## Ta2Te3O14 [P21/c]
HSE06 results
computed smallest direct gap: 2.89 eV

## ZnBa2As2S6 [No. 4]
HSE06 results
computed smallest direct gap: 2.69 eV